Computed values

r²SCAN predicts that FePdSe (space group P4/nmm) has a G of 17 GPa and a tensile modulus of 41 GPa. r2SCAN+rVV10 gives a (103) slab of ZnLaPO (space group P4/nmm) (remark: may be polar) an E_surf of 1.13 J m-2. r2SCAN+rVV10 gives PtPd₃K₂Se₆ (space group P-3m1) a volume of 25.0 Å3/atom. PBEsol gives GaNi₉Co₆ (space group P-6m2) a phonon contribution to the resistivity at T = 300 K along the best-conducting axis of 5.44 μΩ·cm, an average phonon-limited current spin polarization of 87 %, a magnitude of the mean phonon-limited current spin polarization of 87 % and a maximum spin polarization of the phonon-limited current over all directions of 96 %. r²SCAN predicts that the (201) surface of Tl2HgCdO4 (space group P4/mmm) (remark: perhaps lowered by a distortion) has an E_surf of 0.09 J m-2. r2SCAN+rVV10 predicts that Ta₃N₄ (space group I-4m2) has a G of 181 GPa and a tensile modulus of 458 GPa. r²SCAN predicts that Li₃BO (space group Immm) has a volume of 10.2 Å3/atom. HSE06, with a core hole predicts that InWO4 (space group Pnma) (element: O) has a HSE06 range of O 1s core-level binding energies over all sites of 0.28 eV. r²SCAN predicts that Sr3LaO4 (space group I4/mmm) has a net magnetic moment μ of 0.00 μB/atom. r2SCAN+D4 predicts that Pt₅Te₆ (space group R-3m) has a net magnetic moment μ of 0.00 μB/atom. r2SCAN+rVV10 predicts that the (010) surface of GaAlS3 (space group Cm) has an ionization potential of 6.62 eV. HSE06 gives Cs2Mo3O10 (space group C2/c) a volume of 20.1 Å3/atom.